Calculated properties

According to DFT (LDA), a (001)-oriented FeB-type titanium monosilicide surface (Pnma, No. 62) (7.4 Å slab) has a vacuum work function of 4.30 eV.
At the optB88-vdW level, a (11-20)-oriented InAlAsSb surface (R3m, No. 160) (6.5 Å slab) shows an E_vac − E_CBM of 4.88 eV.
At the DFT-PBE level, a (11-20)-oriented CoNiSi4 surface (R-3m, No. 166) (5.7 Å slab) shows a vacuum work function of 4.84 eV.
At the DFT-r2SCAN level, Sb substituting for Cd in Zn3CdTe2Se2 (Cmm2) (1 in 4) shows an a-axis lattice constant of 8.395 Å, a unit-cell edge length b of 8.718 Å, a unit cell dimension c of 5.964 Å, an average distance from the dopant site to its 4 nearest neighbors of 2.909 Å and a volumetric strain based on volume per atom of 0.726 %.
According to DFT-PBE, a neutral C vacancy (next to 3 Al and 3 Hf) in Al4Hf2C5 (R-3m) (33-atom cell) has an electronic density of states near the Fermi level (within about 0.4 eV) of 0.136 states/eV per atom.
At the DFT-PBE level, lead at a substitutional site (Pb(Sb)) in rhombohedral elemental antimony (1-in-32 replacement) shows an energy of substitution of 0.11 eV.
According to revPBE, La2YH6F3 (R-3m, No. 166) (remark: doubtful: it includes the strain energy of another functional's geometry) has a LaH2F–YH2F mixing energy (P6/mmm endmembers as reference) of 4.631 meV per atom.
According to revPBE, substitutional aluminum on the titanium site (Al(Ti)) (site 1 of 2) in HfZrTi2Se8 (Pmm2, No. 25) (1-in-4 replacement) (remark: doubtful: it includes the strain energy of another functional's geometry) has an energy of substitution of 1.50 eV.
At the DFT (LDA) level, substitutional phosphorus on the sulfur site (P(S)) in demicheleite-(I) (bismuth thioiodide) (Pnma, No. 62) (1-in-8 replacement) shows a total magnetization of the cell of 0.999 Bohr magnetons and a maximum local spin moment of 0.540 Bohr magnetons.
According to DFT-PBEsol, BaSrZrTiO6 (Pmm2) has an enthalpy of formation of -3.31 eV per atom.
At the HSE06@PBE level, the (001) surface of MgF2 (Pa-3) (4.9 Å film) shows an E_vac − E_CBM of 2.05 eV.
At the DFT (LDA) level, a neutral silicon-site vacancy (V(Si)) (site 2 of 3) in carborundum (C2, No. 5) (30 atoms/cell) shows an electronic density of states near the Fermi level (within about 0.4 eV) of 0.134 states/eV per atom.
At the DFT-PBEsol level, a (001)-oriented Zn2Al3 surface (Immm, No. 71) (21.2 Å slab) shows a surface energy γ of 1.07 J/m^2.
At the PET-OMat-S (machine-learned potential) level, substitutional silicon on the gallium site (Si(Ga)) (site 1 of 3) in GaAlAs2 (P1, No. 1) (1-in-6 replacement) shows an energy of substitution of 1.09 eV.
According to DFT-PBE, a sheet of SnGeS2Se2 (remark: doubtful) has a valence band maximum below the vacuum level of 5.86 eV.
At the r2SCAN+rVV10 level, a two-dimensional structure of SnBiSbSe4 (R3m, No. 160) (1-layer slab) (remark: doubtful) shows an E_vac − E_CBM of 4.98 eV.